First-principles data

formula & symmetry & case & method & V/N [A^3/atom] \\
\hline
ScZrTaO$_{6}$ & #102 & at a pressure of 10 GPa & r2SCAN & 12 \\